First-principles data

| formula | symmetry | functional | result |
|---|---|---|---|
| RbKPuCl6 | P-31c | r²SCAN+rVV10 | nearest neighbours (Pu–Cl) 2.60 Å; nearest neighbours (K–Cl) 3.11 Å; nearest neighbours (Rb–Cl) 3.24 Å |
| YMg4Au | P-62m | r²SCAN | nearest neighbours (Mg–Au) 2.64 Å; nearest neighbours (Y–Au) 3.07 Å |
| Y2Rh3Sn5 | Cmc2_1 | r²SCAN | nearest neighbours (Rh–Sn) 2.61 Å; nearest neighbours (Y–Rh) 2.84 Å; nearest neighbours (Y–Sn) 3.13 Å |
| Ca2AuZnN | P2_1/m | r²SCAN | nearest neighbours (Zn–N) 1.98 Å; nearest neighbours (Ca–N) 2.39 Å; nearest neighbours (Au–Zn) 2.68 Å |
| GdNiGe3 | Cmmm | r²SCAN | nearest neighbours (Ni–Ge) 2.30 Å; nearest neighbours (Gd–Ge) 3.07 Å |
| Sc3MgIr8 | P3m1 | r²SCAN | nearest neighbours (Ir–Ir) 2.52 Å; nearest neighbours (Sc–Ir) 2.96 Å; nearest neighbours (Mg–Ir) 3.01 Å |
| CeTiO3Br | C2/m | r²SCAN+U | nearest neighbours (Ti–O) 1.87 Å; nearest neighbours (Ce–O) 2.26 Å; nearest neighbours (Ce–Br) 3.13 Å |
| FeRh3Ga4 | P4/mmm | r²SCAN | nearest neighbours (Fe–Ga) 2.57 Å; nearest neighbours (Rh–Ga) 2.58 Å |
| SrCaPCl | P3m1 | r²SCAN+rVV10 | nearest neighbours (Ca–Cl) 2.75 Å; nearest neighbours (Ca–P) 2.81 Å; nearest neighbours (Sr–P) 3.05 Å |
| TbCr2Si2 | I4/mmm | r²SCAN | nearest neighbours (Si–Si) 2.39 Å; nearest neighbours (Cr–Si) 2.48 Å; nearest neighbours (Tb–Si) 3.06 Å |
| La5Ru2Te2 | Cmce | r²SCAN+rVV10 | nearest neighbours (La–Ru) 2.88 Å; nearest neighbours (La–Te) 3.36 Å |
| TlRe6Se8Cl3 | P-1 | r²SCAN | nearest neighbours (Re–Cl) 2.40 Å; nearest neighbours (Re–Se) 2.51 Å; nearest neighbours (Tl–Cl) 3.08 Å |
| FeNi4Pt | C2/m | r²SCAN | nearest neighbours (Ni–Ni) 2.48 Å; nearest neighbours (Fe–Ni) 2.50 Å; nearest neighbours (Ni–Pt) 2.55 Å |
| NaZn4AsP2 | R-3m | r²SCAN | nearest neighbours (Zn–P) 2.35 Å; nearest neighbours (Zn–As) 2.58 Å; nearest neighbours (Na–P) 3.04 Å |
| Ba2CaCl6 | Immm | r²SCAN+rVV10 | nearest neighbours (Ca–Cl) 2.90 Å; nearest neighbours (Ba–Cl) 3.11 Å |
| Fr2NaMnAs2 | Ibam | r²SCAN+rVV10 | nearest neighbours (Mn–As) 2.54 Å; nearest neighbours (Na–As) 2.96 Å; nearest neighbours (Fr–As) 3.68 Å |